| compound | system | theory | remark | result |
|---|---|---|---|---|
| gaseous NiCl2(OH2) | name: aquadichloronickel | ωB97M-V//ωB97X-D3(BJ) | - | contribution of nickel 3d atomic orbitals to the molecular orbital holding the excess electron in the dissociated anion 88 %; contribution of chlorine 3p atomic orbitals to the molecular orbital holding the excess electron in the dissociated anion 11 %; root-mean-square (RMS) radius of the attached electron's orbital in the fragmented anion 1.1 Å |
| Cu(100) with 1.0 F per nm² on its terrace | etch step *CuF + *F → CuF2(g) (the Cu is an adatom, and takes F from the terrace), 1.01 nm² cell | r2SCAN+rVV10 | not checked against measurements; a higher saddle may lie on the way; the open-shell product is less sure | overall barrier including desorption (largest rise from any state to a later one) 3.46 eV |